Ac2AgSbO6 (C2/m, no. 12) was studied in r2SCAN meta-GGA, where its nearest neighbours (Sb–O) equals 1.99 Å, its nearest neighbours (Ag–O) equals 2.37 Å and its nearest neighbours (Ac–O) equals 2.48 Å.
Rb2KMg2Cl7 (I4/mmm, no. 139) was studied in r2SCAN+rVV10, where its electrons per atom (filled shells, Rb 4p) equals 6.0, its band centre from the valence band top (filled shells, Rb 4p) equals -8.58 eV, its electrons per atom (filled shells, K 3p) equals 6.0, its band centre from the valence band top (filled shells, K 3p) equals -11.48 eV, its electrons per atom (filled shells, Cl 3p) equals 5.8 and its band centre from the valence band top (filled shells, Cl 3p) equals -1.30 eV.
Within r2SCAN meta-GGA, ScAu2Zn2Ga2 (R-3m, no. 166) is found to have a wavelength (dip in reflectance) of 410 nm and a reflectance (dip in reflectance) of 46 %.
Within r2SCAN+rVV10, Ca6LaTe8 (Fm-3m, no. 225) is found to have a volume of 34 Å³/atom.
SrLaCuGaO5 (Cm, no. 8) was studied in r2SCAN meta-GGA, where its bulk over shear modulus equals 2.18, its longitudinal sound speed equals 5.76 km/s, its transverse sound speed equals 3.07 km/s, its mean sound speed equals 3.43 km/s, its Debye temperature equals 429 K and its minimum lattice thermal conductivity equals 1.2 W/(m K).
Mg2(Se2O5)(SeO3) (P-1, no. 2) was studied in r2SCAN meta-GGA, where its distance to the next valence band equals 0.02 eV.
TiRhCuIn (F-43m, no. 216) was studied in r2SCAN meta-GGA, where its bulk modulus equals 162 GPa.
Within r2SCAN meta-GGA, MgInGaS4 (Imma, no. 74) is found to have a nearest neighbours (Ga–S) of 2.30 Å, a nearest neighbours (Mg–S) of 2.57 Å and a nearest neighbours (In–S) of 2.60 Å.